First-principles data

molybdenum(IV) selenide (MoSe2), Mo-site vanadium in a sheet, 25% V; r2SCAN; cell spin magnetic moment: 1 Bohr magnetons; largest on-site spin moment: 0.751 Bohr magnetons
Ga6 S3 Se2 Te1, isolated sheet; PBEsol (remark: doubtful); IP: 5.9 eV
InS [Pnnm], (010) surface, 5.3 Å film; PBE; WF: 4.7 eV
CuPt-ordered GaAs0.5Sb0.5 [R3m], Si_{As} center, 1 in 7; PBE; density of electronic states g(E) within roughly 0.4 eV on either side of the Fermi level: 0.128 states/eV per atom
Pt1 Te1(10-11) slab [R-3m], 10.1 Å film; SevenNet-l3i5 (machine-learned potential); surface energy per unit area: 0.7 J m-2
Al2 N1 P1(11-20) slab [P3m1], 6.9 Å film; LDA; electron affinity: 3.8 eV
Cr1 N6 Nb2 Ta3 [P3]; PBEsol; mass density: 11.00 g cm⁻³; average distance from each atom to its closest neighbor: 2.059 Å; cell length a: 5.140 Å; unit-cell edge length c: 5.705 Å; avg. distance from Nb to its 3 NNs: 2.085 Å; avg. distance from Cr to its 3 NNs: 2.092 Å
Hf1 O8 Si1 Sn2 [Immm]; r2SCAN (remark: doubtful: it includes the strain energy of another functional's geometry); ΔH_f: -2.6 eV atom⁻¹
Ag3 C2 Li1 O6 [P1]; PBEsol; mass density: 5.233 g cm⁻³; average distance from each atom to its closest neighbor: 1.564 Å; cell length a: 3.149 Å; cell parameter along the b axis: 4.881 Å; unit-cell edge length c: 9.398 Å; avg. distance from Ag to its 3 NNs: 2.254 Å
strontiofluorite (strontium difluoride), (110)-oriented surface, 10.2 Å film; PBEsol; surface energy per unit area: 0.6 J m-2; vs expt.: SrF2 (fluorite, Fm-3m): surface energy = 0.42 J/m² (controlled cleavage)
Bi3 Pd2 Pt1(11-20) slab [R-3c], 3.7 Å film; PBEsol (remark: doubtful); density of electronic states g(E) within roughly 0.2 eV on either side of the Fermi level: 0.688 states/eV per atom
cotunnite-type calcium dihydride [Pnma]; PBEsol; theoretical largest eigenvalue gap in the neighborhood of the Fermi level: 2.850 eV; theoretical HOMO-LUMO energy gap ΔE_HL: 2.850 eV
Co2 Fe1(001) slab [Cmcm], 10.2 Å film; MACE-MPA-0 (machine-learned potential); surface energy per unit area: 2.1 J m-2
As1 Ga7 Sb6 [Cm], P_{Sb} center (site 3 of 6), 1 in 18; r²SCAN+rVV10 (remark: doubtful); density of electronic states g(E) within roughly 0.4 eV on either side of the Fermi level: 0.023 states/eV per atom
nickel monohydride (NiH) [Fm-3m], (110)-oriented surface, 11.7 Å film; PBEsol; surface energy per unit area: 2.0 J m-2
B4 N3 P1(11-20) slab [P3m1], 4.0 Å film; PBEsol; surface energy per unit area: 1.1 J m-2
ordered PdSi0.5Ge0.5(010) slab [Pmc21], 12.3 Å film; PBE (remark: doubtful: it includes the strain energy of another functional's geometry); surface energy per unit area: 1.4 J m-2
marcasite-type copper diselenide, neutral Va_{Cu} center, 24-atom cell, Se-rich; PBEsol; ΔE_f: 0.4 eV
Mo1 Se2 Te2 W1 [P-6m2], Ta_{W} center, 1 in 4; PBE (remark: doubtful: it includes the strain energy of another functional's geometry); ΔE_sub: -1.1 eV
Au1 Na2(101) slab [I4/mcm], 11.0 Å film; PBEsol; WF: 2.9 eV
Ge1 Si1 Ti1(001) slab [C2/c], 4.4 Å film; PBE; WF: 3.8 eV
anhydrite (CaSO4) [Cmcm], (001) surface, 3.5 Å film; PBEsol; electron affinity: 1.9 eV
Cu1 Mn1(11-20) slab [R-3m], 9.0 Å film; PBE (remark: not the ground state); net spin moment: 1.8 μB per atom
Pt3NiAl6 [P3m1], (11-20) surface, 6.2 Å film; PBEsol; surface energy per unit area: 1.6 J m-2